| compound | symmetry | theory | remark | heat of formation [eV per atom] | experiment |
|---|---|---|---|---|---|
| GeZr2O6 | C222 | MACE-MPA-0+D3(BJ) (machine-learned potential) | - | -2.70 | - |
| hexagonal Sc2AgSiN4 | P-6m2, #187 | vdW-DF-C09 | doubtful: it includes the strain energy of another functional's geometry | -1.10 | - |
| Pd<sub>2</sub>Pb<sub>3</sub> intermetallic | P-3m1 | GGA-PBE | doubtful: it includes the strain energy of another functional's geometry | -0.12 | - |
| cobalt zirconium silicide (Co<sub>2</sub>ZrSi<sub>6</sub>) | P-3m1 | GGA-PBEsol | doubtful: it includes the strain energy of another functional's geometry | -0.53 | - |
| titanium iridium platinum boride (Ti<sub>2</sub>Ir<sub>3</sub>Pt<sub>3</sub>B<sub>2</sub>) | P4mm | MACE-MPA-0 (machine-learned potential) | - | -0.41 | - |
| W2C | P-31m | r2SCAN meta-GGA | - | -0.01 | W2C (hexagonal): formation enthalpy = -26.4 kJ/mol (298 K) |
| HNaS | P2<sub>1</sub>/m | GGA-PBEsol | - | -0.71 | HNaS (trigonal, R-3m): formation enthalpy = -236 kJ/mol, or -0.815 eV/atom (298 K) |
| Ge<sub>2</sub>SSe | Pmm2 | PET-OMAD-S (machine-learned potential) | - | -0.26 | - |